{"formula": "additional iron atom in the amorphous Si₃N₄ matrix", "case": "charge +2, Fermi level at mid-gap, mean over cells' lowest sites", "xc": "HSE06 on r2SCAN geometries", "remark": "not checked against measurements; a learned potential made the glass; the guest binds to a flaw of the glass in some cells", "solution energy (against a free Fe atom) [eV]": -2.51}
{"formula": "diffusion of the interstitial B along the Σ11 (113)[1-10] symmetric tilt grain boundary in fluorite CoSi2", "xc": "r2SCAN", "remark": "not checked against measurements; a path might leave an antisite behind; the defect's lowest form includes an antisite, and might come apart; some host atoms leave their sites in the lowest form", "migration barrier in the easiest direction minus the bulk's [eV]": -0.93, "migration barrier in the easiest direction minus the bulk's, plus the segregation energy [eV]": -0.89}
{"formula": "*CH₃CHCH₂N(CH₃)CH₃ → *CH₃N(CH₃)CH₂CHCH₂ + *H on Ni₂Al₃(101̄1) (Al-terminated)", "xc": "harmonic transition-state theory on r2SCAN+rVV10//rev-vdW-DF2", "remark": "the same calculation in rev-vdW-DF2 missed its lab check on barriers; the barrier may be too low, as DFT didn't follow the whole path", "log10 of the forward rate constant in s⁻¹ (200 °C)": -2.8, "log10 of the forward rate constant in s⁻¹ (300 °C)": 0.0, "log10 of the forward rate constant in s⁻¹ (400 °C)": 1.9, "log10 of the backward rate constant in s⁻¹ (300 °C, per site at unit coverages)": -2.3}
{"formula": "reaction Ru(chd)(CO)3* → Ru(chd)(CO)2* + CO* on Al-terminated RuAl(100) precovered with 22.3 Ru per nm²", "case": "1.61 nm² cell, chd: 1,3-cyclohexadiene", "xc": "RPBE//rev-vdW-DF2", "remark": "the barrier may be too high, as the path starts above the reactants' lowest state; the search may have missed a lower arrangement of the layer; it binds differently on the clean surface", "energy of the transition state less that on the clean surface, both relative to the gas [eV]": -3.13}
{"formula": "F adsorbed on clean ZrN(100), coverage 4.8 nm⁻²", "case": "reaction F(g) → F(surface), 0.84 nm² cell", "xc": "rev-vdW-DF2//r2SCAN+rVV10", "remark": "not checked against measurements", "mean reaction energy (from zero up to this coverage) [eV]": -5.99}
{"formula": "gaseous Rh(C5Me5)(CO)2", "case": "name: dicarbonyl(pentamethylcyclopentadienyl)rhodium", "xc": "G0W0@ωB97X-D3(BJ)//ωB97X-D3(BJ)", "remark": "not checked against measurements", "binding energy of occupied level 19 (counted from the highest, with levels of like energy grouped) [eV]": 15.6, "binding energy of occupied level 20 (counted from the highest, with levels of like energy grouped) [eV]": 15.8, "binding energy of occupied level 21 (counted from the highest, with levels of like energy grouped) [eV]": 17.1, "binding energy of occupied level 22 (counted from the highest, with levels of like energy grouped) [eV]": 18.2, "binding energy of occupied level 23 (counted from the highest, with levels of like energy grouped) [eV]": 18.4, "binding energy of occupied level 24 (counted from the highest, with levels of like energy grouped) [eV]": 20.3}
{"formula": "amorphous InGaZnO_x (In/Ga/Zn molar ratio 2/1/1)", "case": "Ga atom (with a share of the trapped electrons; neighbours O at 1.90, 1.91 and 1.96 Å; nearest metal In at 2.80 Å; 1.46 Å from the defect) at an O vacancy holding one H (charge -1; as H on metal; the missing O was bonded to 1 In, 1 Ga and 1 Zn; nearest metals Ga at 1.5 Å, In at 1.8 Å, Zn at 2.1 Å, In at 3.6 Å and In at 3.6 Å)", "xc": "HSE06 on r2SCAN geometries", "remark": "such values missed their lab check; a learned potential made the glass; it may ionize in a larger cell; metals trap two of the electrons, and in HSE06 such forms are almost never as stable as charge +1", "quadrupole coupling C_Q of ⁷¹Ga [MHz]": -21.9, "field-gradient asymmetry η": 0.50}
{"formula": "amorphous GaZnO_x (Ga/Zn = 5/1)", "case": "Ga atom (neighbours O at 1.92, 1.94, 2.01 and 2.11 Å; H at 1.71 Å; nearest metal Ga at 2.85 Å; 1.71 Å from the defect) at interstitial H (charge -1; as H on metal; nearest metals Ga at 1.7 Å, Zn at 1.7 Å, Ga at 3.0 Å, Ga at 3.1 Å and Ga at 3.2 Å)", "xc": "r2SCAN", "remark": "such values missed their lab check; a learned potential made the glass; usually not the lowest form at this charge; includes a lasting rearrangement of the glass", "quadrupole coupling C_Q of ⁷¹Ga [MHz]": 16.4, "field-gradient asymmetry η": 0.59}
{"formula": "2H-MoS₂", "sg": "P6₃/mmc, #194", "case": "O_S-Se_S complex, 2H polytype, at the measured lattice, charge 0, C1 symmetry, local vibrational mode: the highest of 4", "xc": "PBEsol", "harmonic wavenumber [cm-1]": 542}
{"formula": "reaction Al(CH3CH(CH2)CH3)(iPr-amd)* → Al(CH3CH(CH2)CH3)* + iPr-amd* on Al/Cu-terminated θ-CuAl2(101)", "case": "iPr-amd: N,N'-diisopropylacetamidinate", "xc": "harmonic transition-state theory on rev-vdW-DF2", "remark": "this method missed its lab check on barriers; the barrier may be too low, as DFT didn't follow the whole path", "log10 of the forward rate constant in s⁻¹ (200 °C)": 0.6, "log10 of the forward rate constant in s⁻¹ (300 °C)": 2.8, "log10 of the forward rate constant in s⁻¹ (400 °C)": 4.3, "log10 of the backward rate constant in s⁻¹ (300 °C, per site at unit coverages)": 5.2}
{"formula": "amorphous InGaZnO_x (In/Ga/Zn molar ratio 1/4/1)", "case": "Ga atom (bonded to 4 O; 3.74 Å from the defect) at an O vacancy (charge +2; the missing O was bonded to 3 Ga; nearest metals Ga at 1.6 Å, Ga at 2.3 Å, Ga at 3.0 Å, Ga at 3.2 Å and Ga at 3.3 Å)", "xc": "LAK on r2SCAN geometries", "remark": "such values missed their lab check; a learned potential made the glass; includes a lasting rearrangement of the glass", "quadrupole coupling C_Q of ⁷¹Ga [MHz]": 20.5}
{"formula": "O_i near the a-SiO₂/a-InGaZnO₄ interface", "case": "1.2 Å into the amorphous InGaZnO4 from interface 1, bonded to 1 In + 1 O at charge +2, bonded to 2 Ga + 1 In at charge -2", "xc": "r2SCAN", "remark": "one site in one model; the defect moves or rebonds away from this site; not converged with the cell's size; the same calculation in HSE06 missed its lab check", "effective correlation energy U (charge -1) [eV]": -0.48}
{"formula": "HBr-dosed m-WO₃(001), initially clean, at an uptake of 5.5 HBr nm⁻²", "case": "reaction HBr(g) → HBr(surface, split or whole), 1.08 nm² cell", "xc": "r2SCAN+rVV10", "remark": "not checked against measurements", "mean reaction energy (from zero up to this coverage) [eV]": -0.90, "mean reaction energy (from 3.7 per nm² up to this coverage) [eV]": -0.71}
{"formula": "4-cation-layer rutile (P42/mnm) GeO₂(110) slab in vacuum", "case": "2×1 cell, with 4 HF taken up on each face per 36 Å² cell", "xc": "r2SCAN+rVV10", "remark": "not checked against measurements", "spacing between cation layers 1 and 2 (counted from the surface, mean of both faces) [Å]": 3.116, "spacing between cation layers 2 and 3 (counted from the surface, mean of both faces) [Å]": 3.115}
{"formula": "gas-phase ion-pair formation e⁻ + MnCp(CO)2(PF3) → MnCp(CO)(PF3)⁻ + CO⁺ + e⁻", "xc": "PBE0-D3(BJ)//ωB97X-D3(BJ)", "remark": "not checked against measurements; the double hybrid and the other functionals disagree", "thermochemical threshold energy at 0 K [eV]": 14.59}
{"formula": "Ti₅Si₃", "sg": "P6₃/mcm, #193", "case": "Fᵢ, most stable site, F next to 6 Ti, F taken from HF with release of H2", "xc": "PBEsol on rescaled r2SCAN geometries", "remark": "not checked against measurements", "solution energy (without zero-point energy) [eV]": -1.14, "solution energy (with zero-point energy from r2SCAN) [eV]": -1.21}